{"compound": "the aqueous conversion of [Cu(C9H6NO)(H2O)4]⁺ (octahedral, doublet, ligand bound by 1 phenolic O and 1 ring N) to [Cu(C9H6NO)(H2O)2]⁺ (square planar, doublet, ligand bound by 1 phenolic O and 1 ring N)", "system": "balanced by liquid water; ligand, in any protonation state: 8-hydroxyquinolinate", "method": "LC-ωPBE-D3(BJ)/SMD//B3LYP-D4 with no outer waters", "remark": "not checked against measurements", "standard Gibbs energy change at 25 °C [kJ/mol]": -3.1}
{"compound": "amorphous oxide with a metal composition of In:Ga:Zn = 2:3:1", "system": "O atom (bonded to 2 In and 2 Ga; 2.85 Å from the defect) at an O vacancy (charge 0; the missing O was bonded to 1 In and 2 Ga; nearest metals Ga at 1.6 Å, Ga at 1.6 Å, In at 2.3 Å, Ga at 3.5 Å and Ga at 3.8 Å)", "method": "r²SCAN", "remark": "such values missed their lab check; a learned potential made the glass", "quadrupole coupling C_Q of ¹⁷O [MHz]": -3.81, "field-gradient asymmetry η": 0.84}
{"compound": "monoclinic InGaZnO4", "space_group": "P2/m", "system": "W dopant on an In site neighboring a Li dopant on a Zn site, Ga and Zn ordered in rows, charge 0, spin 1, on the In site with 6 O at a mean 2.19 Å, about C1 symmetry, nucleus: W with 6 O at 1.98 to 2.13 Å, part of the defect and with the most spin", "method": "DD-PBE0 on HSE06 geometries", "remark": "sensitive to the k-mesh", "net spin on the atom (in its Voronoi cell) [electrons]": 1.532}
{"compound": "α-cristobalite SiO2(101) with 4.9 single silanols per nm²", "system": "band of the rock of CH3 bonded to Si (mixed with the motion of the slab's own bonds; the 3rd highest in wavenumber of 3 such; one mode per cell) at the reacting site after the step O-H* + SiMe3(NMe2) → O-SiMe3* + HNMe2, 1.6 nm² cell", "method": "PBEsol", "remark": "not checked against measurements; the product may have lower forms; less sure, as it couples to atoms that were held", "infrared intensity (per cell, field normal to the surface) [km/mol]": 0.2}
{"compound": "beta-SiC", "system": "Si monovacancy neighboring a N dopant on a C site, 3C polytype, charge -1, spin 1, about C3v symmetry, nucleus: Si with 4 C at 1.87 to 1.89 Å, 4.64 Å from the atom with the most spin, mean of 3 alike", "method": "DD-PBE0 on HSE06 geometries", "remark": "the isotropic part lacks core polarization", "isotropic ²⁹Si hyperfine coupling a [MHz]": -1.50, "axial ²⁹Si hyperfine coupling b (A∥ = a + 2b) [MHz]": -0.35}
{"compound": "reaction RhCl(CO)2* + O* → RhCl(CO)* + CO2* on Rh(211) precovered with 7.5 O per nm²", "system": "1.07 nm² cell", "method": "harmonic transition-state theory on optB88-vdW//rev-vdW-DF2", "remark": "the same calculation in rev-vdW-DF2 missed its lab check on clean surfaces' barriers; the layer rearranges into a higher form than its reference, and a lower one may exist; the barrier may be too high, as the path starts above the reactants' lowest state; the barrier may be too low, as DFT didn't follow the whole path; may be too fast, as any rise to the separated fragments isn't counted", "log10 of the forward rate constant in s⁻¹ (200 °C, per site at unit coverages)": -4.8, "log10 of the forward rate constant in s⁻¹ (300 °C, per site at unit coverages)": -1.6, "log10 of the forward rate constant in s⁻¹ (400 °C, per site at unit coverages)": 0.6}
{"compound": "trigonal Nb2N", "space_group": "P-31m", "system": "Bi dopant on a Nb site", "method": "RPBE on r²SCAN geometries", "remark": "not checked against measurements", "solution energy (against bulk Bi and bulk Nb) [eV]": 4.66}
{"compound": "Be substituted at the Ta position in non-crystalline Ta50C25N25", "system": "mean over sites", "method": "PBEsol on r²SCAN geometries", "remark": "not checked against measurements; a learned potential made the glass", "substitution energy (against bulk Be and bulk Ta) [eV]": 1.39}